CoCu (P-6m2) / SevenNet-0 (machine-learned potential) / B_0: 143 GPa
PbCdSSe (R3m) / optB88-vdW / calculated largest eigenvalue gap in the neighborhood of the Fermi level: 0.794 eV / calculated HOMO-LUMO gap: 0.794 eV
IrPd2NiGe2 (P21/m), (010) surface, 5.7-Å-thick slab / DFT (r2SCAN) / calculated band gap E_g: 0.00 eV
hcp copper, (10-10) surface, 13.1-Å-thick slab / DFT (PBEsol) / mean NN distance: 2.493 Å / slab thickness between the outermost nuclei: 11.47 Å / closest atom–atom distance: 2.456 Å
VZr (Pm-3m), neutral Zr antisite on the vanadium site (Zr_{V}), 32-atom host supercell, Zr-rich regime / PET-OMat-S (machine-learned potential) / E_f: 0.38 eV
SnSi2Ge3 (P3m1), (11-20) surface, 8.1 Å film, hydrogen-capped / DFT (LDA) / E_vac − E_CBM: 3.46 eV
TlScS2 (P63/mmc), Sn substitutional on Sc (Sn_{Sc}), (0001)-oriented, in-plane biaxial strain of +1%, 1 of 8 sites doped / HSE03 / calculated HOMO-LUMO gap: 0.000 eV
GeSi5 (P-3m1), neutral Cu interstitial defect (Cu_{i}), 48-atom supercell / B3LYP (remark: doubtful) / calculated largest eigenvalue gap in the neighborhood of the Fermi level: 0.388 eV / total spin moment per cell: 0.498 Bohr magnetons / max. atomic spin moment m_s: 0.033 Bohr magnetons
MnFe3 (P4/mmm), neutral Fe antisite on the Mn site (Fe_{Mn}), 32-atom host supercell, Fe-rich regime / DFT (PBEsol) / E_f: 0.07 eV
β-AgMgSb (P4/nmm), (100) surface, 4.5-Å-thick slab / PBE+D3 (remark: doubtful: it includes the strain energy of another functional's geometry) / surface formation energy: 0.64 J m-2
Ti3Cu2Al (Pmmn) / EAM (force field) (remark: doubtful: it relaxed to a cell whose proportions differ from the given one's by over 8%) / wavenumber of the lowest-lying optical phonon at the Brillouin zone centre (negative if imaginary): 69.48 cm⁻¹
ordered In0.5Al1.5O3 (R3), neutral O interstitial (O_{i}), 40-atom supercell, referenced to the pure elements / MACE-MPA-0 (machine-learned potential) / E_f: 2.61 eV